[HSE] Si2N2O in Cmc2_1, substitutional P on the Si site next to substitutional B on the Si site, ground-state structure at each charge state q (remark: the supercell may bias an open shell's anisotropy; not checked against measurements): algebraically smallest eigenvalue of Pij, the elastic dipole tensor, in the +1 charge state with EF at the valence-band edge (positive if the crystal expands) = -19.6 eV, intermediate principal component of the defect elastic dipole in charge state +1, Fermi energy at the valence-band maximum, positive for a defect that expands the host = -14.5 eV, highest principal component of the elastic dipole tensor, P_max (charge state +1, Fermi level at the valence band maximum, positive for expansion of the host) = -12.7 eV
[r2SCAN+rVV10 on rescaled rev-vdW-DF2 geometries] S_Ti defect at a depth of 1.3 Å in Si-terminated C49-TiSi2(021), a shortest, c intermediate, b longest axis, S relaxes off-site (remark: the same calculation in rev-vdW-DF2 missed its lab check on pure metals; the real surface would probably be partly covered by its own adatoms; metastable, as the impurity lies lower away from the site): ΔE for host + H2S(g) → host with S replacing one Ti + H2(g) + Ti(s) = 2.28 eV
[RPBE//rev-vdW-DF2] surface reaction hfac(ads) + CH3OH(ads) → Hhfac(ads) + CH3O(ads) on Ir(211), Hhfac: hexafluoroacetylacetone (enol), hfac: hexafluoroacetylacetonate (remark: not checked against measurements): energy change of the surface reaction, each species adsorbed on its own = -0.14 eV
[rev-vdW-DF2//r2SCAN+rVV10] EtSH adsorbed on bare monoclinic ZrO2(001), coverage 0.93 per nm², reacted: split into C2H5S (on Zr) and H (on O), 1 S-H bond opened (remark: not checked against measurements; the surface is metastable, as it has a lower form; other products may be lower): adsorption energy of the reacted state relative to the gas-phase molecule (negative if exothermic) = -1.73 eV
[r2SCAN+rVV10] a free-standing (111) film of 5 cation layers cut from cubic P-43m HfO2, with 4 H2O taken up on each face per 44 Å² cell (remark: not checked against measurements; the film left that phase as it relaxed, and what it became depends on the search): excess stress per surface in the direction of the 7.16 Å cell edge (positive values tensile) = -1.17 N/m, half the slab's total excess 2D stress perpendicular to the 7.16 Å lattice vector (tensile positive) = -4.60 N/m, absolute excess shear stress per surface along the 7.16 Å lattice vector = 0.45 N/m
[harmonic transition-state theory on optB88-vdW//rev-vdW-DF2] reaction Si2H6* → SiH3SiH2* + H* on Ni-terminated δ-Ni2Si(100) (axes b < a < c) precovered with 5.7 CO per nm², 1.05 nm² surface supercell (remark: the same calculation in rev-vdW-DF2 missed its lab check on clean surfaces' barriers; an adsorbate has partly split; it may split as it lands): log10(k1/s⁻¹), forward step, T = 200 °C = 11.7, log10(k1/s⁻¹), forward step, T = 300 °C = 12.0, log10(k1/s⁻¹), forward step, T = 400 °C = 12.2
[PBE0-D3(BJ)//ωB97X-D3(BJ)] the product complex of the gas-phase protolysis NiCp2 + CH3CH2OH → Ni(CH3CH2O)Cp + CpH, triplet (remark: not checked against measurements): ΔH_298 with respect to the isolated reactants = 56.8 kJ/mol
[LAK on r2SCAN geometries] a-InGaZnO (In:Ga:Zn = 10:1:1), hydroxyl's H at interstitial H (charge -1; with two electrons trapped on metals) (remark: such values missed their lab check, which had only other elements; a learned potential made the glass; most sites may ionize in a larger cell; some sites aren't minima in HSE06; most sites include a lasting rearrangement of the glass; most sites are probably less stable than at charge +1): magnitude of the ²H NQCC C_Q, 8-site average for O–H groups bound through O to 2 In and 1 Zn = 0.247 MHz, size of the quadrupole coupling C_Q of ²H, mean over the 10 sites where its O is bonded to 3 In = 0.250 MHz
[transition-state theory on HSE06-D3(BJ)//r2SCAN+rVV10] hydroxylated α-cristobalite SiO2(101) (single silanols, 4.9 OH/nm²), reaction O-SiH2(NEt2)* + H2O → O-SiH(NEt2)(OH)* + H2 (co-reactant's ligand exchange; following O-H* + SiH2(NEt2)2 → O-SiH2(NEt2)* + HNEt2; the grafted Si is bonded to one O of the surface), 1.63 nm² surface cell (remark: r2SCAN+rVV10 missed its lab check on barriers; a higher saddle may lie on the way): log10 of the pseudo-first-order rate constant (s⁻¹) for reaction of a free site with the gas at 1 Torr and 100 °C = -10.0, log10 of the pseudo-first-order rate constant (s⁻¹) for reaction of a free site with the gas at 1 Torr and 200 °C = -7.7, log10 of the pseudo-first-order rate constant (s⁻¹) for reaction of a free site with the gas at 1 Torr and 300 °C = -6.2, log10 of the pseudo-first-order rate constant (s⁻¹) for reaction of a free site with the gas at 1 Torr and 400 °C = -5.2, log10 k for the surface reaction of the adsorbed reactant (k in s⁻¹, 100 °C) = -8.1, log10 k for the surface reaction of the adsorbed reactant (k in s⁻¹, 200 °C) = -3.9
[DD-PBE0 + transition-state theory with r2SCAN prefactors] oxygen vacancy in amorphous mixed In–Si oxide, metal ratio In:Si = 14:1, averaged over sites (remark: a learned potential made the glass; not checked against measurements; leaves out hops that are too fast for the theory, which lowers the mean): log10 of the vacancy jump rate in Hz at 100 °C, lowest-barrier jump, charge state +2 = 4.3, log10 of the vacancy jump rate in Hz at 250 °C, lowest-barrier jump, charge state +2 = 6.7, log10 of the vacancy jump rate in Hz at 400 °C, lowest-barrier jump, charge state +2 = 8.0
[GGA-PBEsol] Y/W co-substituted Pca2₁ ZrO2 (Y on 12.5% of cation sites, W on 6.25% of cation sites), fully relaxed, one Zr26Y4W2O64 SQS, uniform switching through the tetragonal P4_2/nmc structure (remark: not checked against measurements; the tetragonal structure is distorted): energy barrier for polarization reversal = 20.2 meV per formula unit, ΔE(reversed − initial), same dopant site occupancy = -0.8 meV per formula unit, spontaneous polarisation along c, taken as half the switched charge = 49.7 μC cm⁻²
[r²SCAN] H_i in the interface region of HfO2 on In-terminated InAs(001), 2.1 Å into the InAs from interface 1, the upper cation-terminated (001) face of InAs against HfO2, bonded to 1 As at charge +1, bonded to 1 In at charge -1 (remark: one site in one model; shallow levels aren't counted): stable charge state across the InAs band gap = 1 e
[r2SCAN+rVV10] (001)-oriented polar orthorhombic Hf0.5Zr0.5O2 (space group Pca2_1) between short-circuited (110)-oriented tungsten electrodes, film of 8 cation layers, cation-ordered alloy, lattice-matched bcc W, sharp interfaces and a single domain, cubic fluorite as the P = 0 reference, upward polarization, one extra H atom between bottom-counted cation planes 7 and 8, areal density (1/79) Å⁻², no net charge in the cell, plane numbering starting at the interface P points away from (remark: not checked against measurements): N(EF) in cation plane 7 = 0.0079 per eV per cation, N(EF) in cation plane 8 = 0.20 per eV per cation
[LAK ΔSCF on r2SCAN geometries] a-InGaZnO (In:Ga:Zn = 4:1:1), O atom (of those within 4 Å) whose 1s level changes most at an O vacancy (charge 0) (remark: not checked against measurements; a learned potential made the glass; some sites may ionize in a larger cell; some sites aren't minima in HSE06; some sites include a lasting rearrangement of the glass): O 1s core-level shift (CLS) averaged over 25 sites and referenced to the mean O binding energy in the defect-free film = 0.08 eV, shift in O 1s core-electron binding energy (ΔCEBE) from the O average of the film without defects, minimum of 25 sites = -0.82 eV, O 1s binding energy minus its mean over O atoms in the defect-free film, highest of 25 sites = 1.25 eV, 1σ spread of the O 1s core-level binding-energy shift over 25 sites = 0.50 eV, O 1s core-level shift (CLS) from the mean O 1s binding energy of the defect-free film, averaged over the 4 sites with 2 In and 1 Ga nearest neighbours = 0.25 eV, O 1s core-level shift (CLS) from the mean O 1s binding energy of the defect-free film, averaged over the 3 sites with 2 In and 1 Zn nearest neighbours = -0.47 eV
[HSE06 on r2SCAN geometries] amorphous In-Ga-Zn oxide (In:Ga:Zn = 1:1:4), O atom (bonded to 1 In, 1 Ga and 2 Zn; 3.17 Å from the defect) at an O vacancy (charge 0; the missing O was bonded to 1 In and 3 Zn; nearest metals Zn at 1.5 Å, Zn at 1.6 Å, Zn at 1.6 Å, In at 2.4 Å and Zn at 3.6 Å) (remark: such values missed their lab check; a learned potential made the glass): ¹⁷O quadrupole coupling C_Q (eQV_zz/h) = 3.91 MHz
[r2SCAN+rVV10] monolayer PbSnSeTe in the SnS structure (Sn, Te above, Pb, Se below), polarization flipped uniformly across the cell, lattice held fixed, s = path length covering all atoms (remark: not checked against measurements): cation off-centring along the armchair axis at path coordinate s = 0.31 Å = -0.09 angstrom, cation off-centring along the armchair axis at path coordinate s = 0.36 Å = -0.12 angstrom, cation off-centring along the armchair axis at path coordinate s = 0.4 Å = -0.14 angstrom
[RPBE//rev-vdW-DF2] Ru(CO)5 on CO-precovered Ru(0001) (3.8 CO/nm²), 1.59 nm² surface supercell (remark: the same calculation in rev-vdW-DF2 missed its lab check on clean surfaces; a ligand is bound by another atom than usual; it may split as it lands): adsorption energy (negative values indicate binding) = -1.28 eV
[r2SCAN molecular dynamics] pristine Mo(110) after an uptake of 4.8 N atoms nm⁻², recoil ejection of Mo from the surface, 0 K, 0.84 nm² cell, one trajectory: Mo kicked outward along the normal with 10.45 eV, 10 Mo-Mo and 2 Mo-N bonds to the surface, 0.94 Å below the topmost atom: ΔE_pot at 13.08 fs = 1.18 eV, ΔE_pot at 23.96 fs = 1.95 eV, ΔE_pot at 37.92 fs = 3.36 eV, ΔE_pot at 50.6 fs = 4.33 eV, ΔE_pot at 67.28 fs = 5.31 eV, ΔE_pot at 86.92 fs = 6.38 eV
[r²SCAN] wurtzite-structure AlN with 8.33% of its cation sites occupied by Fe, stress-free, Al44Fe4N48 SQS supercell, one configuration (remark: not checked against measurements): cell parameter a = 3.118 angstrom, c-axis length = 4.996 angstrom
[GGA-PBEsol] monoclinic (P21/c) HfO2 with Gd on 12.5% of the cation sites and F on 6.25% of the anion sites, stress-free, one quasi-random Hf28Gd4O60F4 cell (remark: not checked against measurements): ΔE relative to the polar Pca2_1 phase = -47.0 meV per formula unit
[GGA-PBEsol] CuAl2 in I4/mcm, randomly placed Ge atoms on Al sites, 6.2 per 100 lattice sites, or 9% of the Al sites: d_min(Ge–Ge) = 2.65 angstrom, d_min(Ge–Cu) = 2.54 angstrom, d_min(Ge–Al) = 2.59 angstrom, d_min(Cu–Cu) = 2.41 angstrom, d_min(Cu–Al) = 2.52 angstrom, d_min(Al–Al) = 2.66 angstrom
[HISS] interface-adjacent O vacancy for o-HfO2(100) on a-SiO2, site 1.8 Å deep in the orthorhombic HfO2 layer from interface 2, bound to 3 Hf atoms (remark: one site in one model; not converged with the cell's size; the same calculation in HSE06 missed its lab check): effective correlation energy U (negative for negative-U behavior), charge state +1 = 0.14 eV, effective correlation energy U (negative for negative-U behavior), charge state 0 = 1.29 eV, effective correlation energy U (negative for negative-U behavior), charge state -1 = -0.12 eV
[r²SCAN] amorphous ZrO2 between TiN(001) electrodes with 5.2 more O per nm², O atom (bonded to 3 Zr at 2.00 to 2.25 Å; 1.9 Å from the defect's centre; 5.3 Å into the amorphous ZrO2 from the electrode's outer plane) at an O vacancy (4.1 Å into the amorphous ZrO2 from the electrode's outer plane) in a stack (remark: one small model of the interface; includes a wider rearrangement of the stack; atoms move off their sites; a lower structure may be missing): q_Bader(O) in the ground state = -1.28 e, increase in electron population on the core-hole atom from states within about 1 eV of the Fermi energy = 0.00
[transition-state theory with Eckart tunneling on PBE0-D3(BJ)//ωB97X-D3(BJ)] gas-phase ligand exchange Sc(Me-amd)3 + BH3 → ScH(Me-amd)2 + BH2N(C(CH3)(NCH3))(CH3), Me-amd: N,N'-dimethylacetamidinate (remark: not checked against measurements; a lower saddle may exist; overstated, as the saddle lies below the reactants; the pair may be trapped as a complex): log₁₀ of the second-order rate constant (cm³ molecule⁻¹ s⁻¹) in the infinite-pressure limit at 100 °C = -15.2, log₁₀ of the second-order rate constant (cm³ molecule⁻¹ s⁻¹) in the infinite-pressure limit at 200 °C = -14.9, log₁₀ of the second-order rate constant (cm³ molecule⁻¹ s⁻¹) in the infinite-pressure limit at 300 °C = -14.7, log₁₀ of the second-order rate constant (cm³ molecule⁻¹ s⁻¹) in the infinite-pressure limit at 400 °C = -14.5